DFT results

RbAgPaTe3 (P21/m)
functional: r2SCAN+rVV10
VBM-referenced center of mass of the occupied Pa 5f partial DOS: -0.72 eV
number of 5s electrons per tellurium atom in filled states: 1.7
VBM-referenced center of mass of the occupied Te 5s partial DOS: -10.96 eV
number of 5p electrons per tellurium atom in filled states: 4.6
VBM-referenced center of mass of the occupied Te 5p partial DOS: -2.48 eV

monoclinic Rb2GaPuCl6 (P2_1/c, #14)
functional: r2SCAN+U
formation energy per atom: -2.04 eV atom⁻¹

BaPtAl3 (I4mm)
functional: DFT (r2SCAN)
elastic stiffness C11: 122 GPa
elastic stiffness C12: 31.7 GPa
elastic stiffness C13: 59.9 GPa
elastic stiffness C33: 121 GPa
elastic stiffness C44: 46.3 GPa
elastic stiffness C66: 28.6 GPa

monoclinic RuSbO4 (P2_1/c, #14)
functional: hybrid DFT (HSE06)
maximum absolute site-projected moment within Ru spheres: 0.63 μB

Cu3Au8Zn2 (Cmmm)
functional: DFT (r2SCAN)
volume: 17.2 A^3/atom

monoclinic CsCePdCl6 (C2, #5)
functional: r2SCAN+U
zz component of the Cs electric-field-gradient tensor in its principal axis system: -3.38 ×10²¹ V/m²
asymmetry parameter of the electric field gradient at Cs: 0.87
magnitude of e²qQ/h at the Cs site: 0.280 MHz
Cs NQR frequency ν_NQR (highest line): 0.055 MHz

orthorhombic K2Ni3Se4 (Fddd, #70)
functional: DFT (r2SCAN)
conduction-band density-of-states effective mass: 3.1 m0
CB effective density of states at 300 K: 1.4e+20 cm⁻³
gap to the next-higher conduction band: 0.10 eV
effective mass of holes: 1.5 m0
mdh*: 3.6 m0
effective DOS Nv (T = 300 K): 1.7e+20 cm⁻³

monoclinic Dy4Ni2InGe4 (C2/m, #12)
functional: DFT (r2SCAN)
zz component of the Ni electric-field-gradient tensor in its principal axis system: -2.65 ×10²¹ V/m²
asymmetry parameter of the electric field gradient at Ni: 0.53
magnitude of e²qQ/h at the Ni site: 10.4 MHz
Ni NQR frequency ν_NQR (highest line): 5.43 MHz
zz component of the In electric-field-gradient tensor in its principal axis system: -8.23 ×10²¹ V/m²
asymmetry parameter of the electric field gradient at In: 0.52

rhombohedral Tl2MgRh3F12 (R-3m, #166)
functional: DFT (r2SCAN)
volume: 15.8 A^3/atom

tetragonal La2AuAl7 (P-4m2, #115)
functional: DFT (r2SCAN)
wavelength of the dip in reflectivity: 460 nm
reflectance at the dip minimum: 57 %

hexagonal CeCo3B2 (P6/mmm, #191)
functional: DFT (r2SCAN)
zz component of the Co electric-field-gradient tensor in its principal axis system: -1.71 ×10²¹ V/m²
asymmetry parameter of the electric field gradient at Co: 0.14
magnitude of e²qQ/h at the Co site: 17.4 MHz
Co NQR frequency ν_NQR (highest line): 3.72 MHz
zz component of the B electric-field-gradient tensor in its principal axis system: -0.06 ×10²¹ V/m²
asymmetry parameter of the electric field gradient at B: 0.94

cubic Cs2PaUSe6 (Fm-3m, #225)
functional: r2SCAN+rVV10
magnitude of the U spin magnetic moment with spin-orbit coupling: 1.17 μB

orthorhombic Mn2PuO6 (Pnnm, #58)
functional: r2SCAN+U
μ0M: 1.05 T

InGeSbO6 (P42nm)
functional: DFT (r2SCAN)
average In Bader charge: 2.05 e
average Ge Bader charge: 2.58 e
average Sb Bader charge: 3.09 e
average O Bader charge: -1.29 e

tetragonal TiMn4Al3 (P4/mmm, #123)
functional: DFT (r2SCAN)
volume: 14.2 A^3/atom

Eu2(CN2)Br2 (C2/m)
functional: DFT (r2SCAN)
depth of the other spin channel's band edge below the valence band maximum: 3.37 eV
energy of the other spin channel's band edge above the conduction band minimum: 0.42 eV

MnNbVSe4 (Cm)
functional: DFT (r2SCAN)
bare plasma frequency ωpl: 0.40 eV
rms electron group velocity at EF: 0.99 ×10⁵ m/s
ρλ: 354 ×10⁻¹⁶ Ω m²
minimum plasma frequency: 0.36 eV
largest principal plasma frequency: 0.43 eV
ρ0λ along the best axis: 315 ×10⁻¹⁶ Ω m²

tetragonal PtAg4Zn5 (P4/mmm, #123)
functional: DFT (r2SCAN)
volume: 15.3 A^3/atom

monoclinic Pr3Si2S8Br (C2/c, #15)
functional: DFT (r2SCAN)
Pugh ratio (K/G): 2.49
longitudinal speed of sound: 4.43 km/s
transverse elastic wave velocity vt: 2.27 km/s
average acoustic velocity: 2.54 km/s
ΘD: 262 K
minimum lattice thermal conductivity: 0.60 W/m-K

monoclinic KTl2WCl8 (P2/m, #10)
functional: r2SCAN+U+rVV10
number of 3p electrons per chlorine atom in filled states: 5.4
VBM-referenced center of mass of the occupied Cl 3p partial DOS: -2.67 eV

orthorhombic Y2SiB3 (Fmmm, #69)
functional: DFT (r2SCAN)
B0: 146 GPa

tetragonal Ca2Pd3PtSb4 (P-4m2, #115)
functional: DFT (r2SCAN)
closest Pd–Sb contact distance: 2.58 Å
closest Pt–Sb contact distance: 2.68 Å
closest Ca–Pd contact distance: 3.40 Å

V6RuIr (Amm2)
functional: DFT (r2SCAN)
interband ε2 at 0.5 eV: 70
interband ε2 at 0.75 eV: 78
interband ε2 at 1 eV: 61
interband ε2 at 1.25 eV: 52
interband ε2 at 1.5 eV: 43
interband ε2 at 2 eV: 34

hexagonal Sc3IrGa3Si2 (P-62m, #189)
functional: DFT (r2SCAN)
magnitude of e²qQ/h at the Ga site: 33.8 MHz
Ga NQR frequency ν_NQR (highest line): 17.5 MHz
zz component of the Si electric-field-gradient tensor in its principal axis system: -2.72 ×10²¹ V/m²
asymmetry parameter of the electric field gradient at Si: 0.00